compound & space group & case & method & remark & result \\
\hline
InSbTe$_2$ & #160 & - & r²SCAN+rVV10 & - & modulus of rigidity (G) 15 GPa; Young modulus 37 GPa \\
MgSnSb2 & I-42d & (102) surface & r²SCAN+rVV10 & - & surface formation energy 0.62 J/m² \\
ScHf$_2$Ga$_3$(001) slab & #38 & - & r2SCAN meta-GGA & - & surface formation energy 1.29 J/m² \\
Ba$_3$Nb$_2$O$_7$ & #139 & - & HSE06 hybrid DFT & - & formation energy per atom -2.85 eV atom⁻¹ \\
Ca2PrZn & I4/mmm & - & r²SCAN+rVV10, with independent particles & - & film extinction coefficient at 193 nm 1.69; optical constant n of the film at a wavelength of 193 nm 1.07; layer thickness d (OD = 3, λ = 193 nm) 67 nm \\
CaHgO$_2$ & #166 & start: r²SCAN, carriers: electrons & G0W0@r²SCAN & - & smallest principal electron effective mass (G₀W₀) 0.47 m_e; G0W0 electron effective mass along the heaviest direction 2.55 m_e; assured electron density-of-states effective mass (G0W0) 2.41 m_e; electron Fermi-surface complexity factor from one-shot GW 7.2; assured Fermi surface complexity factor for electrons from G0W0 7.2 \\
CaPtGa$_4$ & #63 & - & r2SCAN meta-GGA & - & total magnetic moment per atom 0.00 Bohr magnetons per atom \\
Mg$_2$TeO$_5$ & #15 & temperature: 300 & r2SCAN meta-GGA & - & r2SCAN-BTE phonon thermal conductivity at 300 K, maximised over all directions 13.63 W m-1 K-1; isotopically pure average lattice thermal conductivity at 300 K (r2SCAN, BTE) 10.55 W m-1 K-1; four-phonon contribution to the total scattering rate of heat-carrying phonons at 300 K (BTE, r2SCAN) 5.2 %; MFP below which phonons contribute 50% of κ$_{lat}$ at 300 K (r²SCAN, BTE) 45.2 nm; a-axis lattice thermal conductivity at 300 K (r2SCAN, phonon BTE) 9.18 W m-1 K-1; κ$_{ph}$(300 K) parallel to b from the Peierls–Boltzmann equation at the r²SCAN level 8.62 W m-1 K-1 \\
CaBi$_2$Se$_4$ & #166 & - & perturbation theory (r²SCAN) & - & clamped-ion permittivity ε$_∞$ used for AMSET transport calculations 10.4 \\
Ni$_4$SnAs$_3$ & #187 & - & r2SCAN meta-GGA & - & incompressibility 142 GPa \\
Ca3Al2P4 & C2/c & - & HSE06 hybrid DFT & - & calculated E$_g$ (direct) 1.92 eV \\
LiBiSnTe$_3$ & #44 & - & r²SCAN+rVV10 & - & total magnetic moment per atom 0.00 Bohr magnetons per atom \\
LiNi$_2$Si & #225 & - & r2SCAN meta-GGA & - & √⟨v_F²⟩ 5.95 10⁵ m/s; Drude plasma frequency for E ∥ a 6.96 eV; unscreened plasma frequency along b 6.96 eV; c-axis plasma frequency 6.96 eV \\
AgZnInSe$_3$ & #8 & - & r²SCAN+rVV10 & - & r2SCAN-BTE phonon thermal conductivity at 300 K, maximised over all directions 1.58 W m-1 K-1 \\
luzonite-type In$_{0.25}$Ga$_{0.75}$P(331) slab & - & - & r2SCAN meta-GGA & may be polar & surface formation energy 1.03 J/m² \\
Li$_5$Cu(PO$_4$)$_2$(011) slab & #6 & - & r2SCAN meta-GGA & - & surface formation energy 0.54 J/m² \\
MgGeP2 & I-42d & temperature: 300, mass of: Mg, mass: 112.4 & Boltzmann equation in r²SCAN+rVV10, with Mg's mass set to 112.4 & - & off-diagonal share of the phonon thermal conductivity at 300 K from r2SCAN Boltzmann transport with one atomic species assigned a different mass 0.68 %; four-phonon contribution to the total scattering rate of heat-carrying phonons at 300 K with one element's mass modified (BTE, r2SCAN) 8.4 %; phonon MFP at 50% κ$_L$ accumulation at 300 K from the r2SCAN BTE with the atomic mass of one element modified 335.2 nm; κ$_{ph}$,a (300 K, r2SCAN BTE, modified mass for one atomic species) 17.04 W m-1 K-1; b-direction κ$_{ph}$ at 300 K from the Peierls–Boltzmann equation at the r²SCAN level, with one element assigned a different atomic mass 17.04 W m-1 K-1; c-axis lattice thermal conductivity at 300 K from the Boltzmann transport equation in r2SCAN with the atomic mass of one element altered 17.24 W m-1 K-1 \\
Tb$_2$PtGa$_4$Si$_2$ & #139 & - & r2SCAN meta-GGA & - & formation energy per atom -0.65 eV atom⁻¹ \\
MnFeCo$_6$ & #38 & - & r²SCAN+DMFT at 600 K with a fixed double counting, paramagnetic, from the conductivity under 0.5 eV & - & plasma energy from the DMFT conductivity integrated up to 0.5 eV 5.40 eV \\
Ni$_7$SbAs$_2$ & #185 & - & r²SCAN+rVV10 & - & incompressibility 169 GPa \\
Sc5SeS4 & R-3m & - & r2SCAN meta-GGA & - & relative spread of the superconducting gap over the Fermi surface (r2SCAN, with any SOC correction) 46 %; clean-limit London penetration depth (r2SCAN, with any spin-orbit correction) 54 nm; ξ$_0$ (clean limit, r2SCAN + any SOC correction) 49 nm; λ × mean-squared phonon energy 317 meV²; Allen-Dynes logarithmic average frequency ω$_{ln}$ (r2SCAN, any SOC correction included) 16.5 meV \\
monoclinic silver orthovanadate & - & - & r²SCAN+rVV10 & - & largest longitudinal-mode acousto-optic figure of merit 52.09 10⁻¹⁵ s³/kg; largest Brillouin scattering figure of merit n⁷p²/ρv 1489.7 10⁻⁹ m² s/kg; mean refractive index change per unit pressure 22.31 10⁻³ per GPa; stress-optical constant C$_{max}$ 29.6 per TPa \\
CdBeSe2 & I-42d & - & HSE06 hybrid DFT & - & total magnetic moment per atom 0.00 Bohr magnetons per atom \\
Heusler Cu2HfAl & Fm-3m & - & the bands' velocities (r²SCAN, with PBEsol's spin-orbit correction) & - & intraband plasma energy at the r2SCAN level 5.81 eV \\